Computed values

## monoclinic Cr2V (space group P21/m), in the unit cell of VMo2
SCAN results
DOS within ~0.2 eV of E_F: 0.915 states/eV per atom

## Cu2ZnSiTe4 (space group Ama2)
HSE06 results
calculated bandgap energy: 1.06 eV
measured: Cu2ZnSiTe4 (tetragonal, I-42m): band gap 1.47 eV

## monoclinic Tl5HF4 (space group C2/m), in the unit cell of Cs5HF4
r2SCAN results
conduction-band effective mass: 0.77 m0

## tetragonal PdFeTi2As2 (space group I-42d), under 2.5 GPa
HSE06 results
calculated direct gap E_g,dir: 1.542 eV

## hexagonal Zr6SiSb2 (space group P-62m)
LDA results
DOS within ~0.2 eV of E_F: 0.466 states/eV per atom

## orthorhombic As2SeO6 (space group Ccce)
PBEsol results
ρ: 5.226 g cm⁻³
mean nearest-neighbour distance: 1.811 angstrom
lattice parameter along the a axis: 5.235 angstrom
b-axis lattice constant: 14.43 angstrom
c-axis length: 5.466 angstrom
mean distance d_avg of the 8 nearest atoms from the As site: 2.323 angstrom

## orthorhombic Lu3CP (space group Cmcm)
r2SCAN-L results
DOS within ~0.2 eV of E_F: 0.694 states/eV per atom

## tetragonal Ti2Sr2As2OF2 (space group I4/mmm)
PBEsol results
volume per atom: 17.2 Å^3/atom

## trigonal Sn8PtNi7 (space group P-3m1), uniaxial strain ∥ [1-100]: -0.75%
HSE06 results
calculated bandgap energy: 0.00 eV

## beta-brass (ZnCu) (space group Pm-3m)
PBEsol results
lattice parameter along the a axis: 2.913 angstrom
ρ: 8.659 g cm⁻³
mean nearest-neighbour distance: 2.523 angstrom
d_min(Cu–first shell): 2.523 angstrom
longest center-to-vertex distance in the Cu coordination polyhedron: 2.523 angstrom
measured: a = 2.95 Å (β' (β-brass), CsCl type, 298 K), density 8.32 g/cm³ (zhanghengite, calculated from X-ray cell)

## cubic YSi2 (yttrium disilicide) (space group Fm-3m)
r2SCAN+SOC results
formation energy from the elements: 0.22 eV per atom

## cubic AlMg3Pd4 (space group Im-3m)
HSE06 results
DOS within ~0.4 eV of E_F: 0.296 states/eV per atom

## chalcopyrite copper gallium telluride, uniaxial strain ∥ [100]: -1.5%
r2SCAN results
volume per atom: 27.2 Å^3/atom

## monoclinic Hg6PbSnSe6Te2 (space group Pm)
PBEsol results
ρ: 9.396 g cm⁻³
mean nearest-neighbour distance: 2.867 angstrom
lattice parameter along the a axis: 7.190 angstrom
b-axis lattice constant: 4.136 angstrom
c-axis length: 13.62 angstrom
angle β between the conventional lattice vectors a and c: 99.89 deg

## K2Ga2As3 (space group P21/c), +2.25% uniaxial strain along [100], other dimensions held
PET-OMAD-S (machine-learned potential) results
energy relative to the unstrained structure: 2.502 meV/atom
uniaxial stress (+ tensile, − compressive): 1.343 GPa

## orthorhombic InTi2 (space group Cmcm)
LDA results
calculated bandgap energy: 0.00 eV

## orthorhombic Pb2InPd2RuMg3 (space group Amm2)
PBEsol results
formation energy from the elements: -0.26 eV per atom

## tetragonal In2Zn5S8 (space group I-4m2), uniaxial strain ∥ [110]: +0.8%
HSE06 results
conduction-band effective mass: 0.20 m0

## tetragonal Al8Fe4Ti (space group I4/mmm), under 5 GPa
r2SCAN+rVV10 results
remark: doubtful
volume per atom: 13.3 Å^3/atom

## tetragonal IrSi4O10 (space group P4/ncc)
PET-OMat-S+D3(BJ) (machine-learned potential) results
volume per atom: 14.4 Å^3/atom

## VPd3 (space group Pm-3m), -1% biaxial strain in the (001) plane
PBEsol+SOC results
magnetization M: 0.31 μ_B/atom

## tetragonal ordered Sc2Si0.5Ge0.5O5 (space group I-4m2), applied [110]–[001] shear of +1.5%
PET-OMat-S+D3(BJ) (machine-learned potential) results
energy relative to the unstrained structure: 0.699 meV/atom
shearing stress: 1.167 GPa

## trigonal Ta2SrPb3O9 (space group P-3m1)
HSE06 results
lattice parameter along the a axis: 5.822 angstrom
c-axis length: 8.040 angstrom
ρ: 8.549 g cm⁻³
mean nearest-neighbour distance: 2.118 angstrom

## tetragonal MgS (magnesium sulfide) (space group P42/mnm)
HSE06 results
calculated direct gap E_g,dir: 4.516 eV